Simulation summary

r2SCAN predicts that the (310) surface of TlAuS2 (space group P4/mbm) has an E_surf of 0.2 J m-2.